{"compound": "rutile SnO2", "space_group": "P42/mnm", "method": "DFT-LDA", "NAC-corrected ω_max at Γ [cm^-1]": 755}